Simulation summary

adsorbate-free Pt (111) facet, surface Pt atom (bonded to 9 Pt, and to Hf of the adsorbate; 0.1 Å above the adsorbate-free surface's top heavy atom; one of 2 alike) beside the adsorbed product of the step Hf(NMe2)4 → Hf(NMe2)3* + NMe2*, at a coverage of 0.94/nm² by r2SCAN on r2SCAN+rVV10 geometries (remark: the program warned about the relaxation's electronic state; the product may have lower forms) -> ground-state QTAIM charge of Pt -0.26 e, Bader charge of Pt with the core hole (hole charge included) -0.16 e